compound  space group  theory  remark  mean Fermi velocity [10⁵ m/s]
L12 PtCu3  -  WC  doubtful  5.462
PbSiGe2  #156  DFT-PBE  doubtful  4.636